compound & symmetry & theory & formation energy [eV atom⁻¹] \\
\hline
In4SnTe5 & I4/mmm & r2SCAN & -0.35 \\
CuIn2AsTe2 & I-4m2, No. 119 & PET-OMat-S (machine-learned potential) & -0.27 \\